formula	space group	system	theory	remark	lowest principal value of the elastic dipole difference, saddle point minus orientation-averaged ground state (positive = expansive) [eV]	middle eigenvalue of ΔP = P_saddle − ⟨P_ground state⟩, with ⟨ ⟩ the average over orientations (positive for lattice expansion) [eV]	largest eigenvalue of ΔP_ij = P_ij(saddle) − ⟨P_ij(ground state)⟩ averaged over orientations (positive for lattice expansion) [eV]
rutile germanium oxide	P42/mnm	zinc interstitial migration, path: the lowest for long-range travel along one line, charge +2	HSE06	not checked against measurements	0.3	0.3	0.7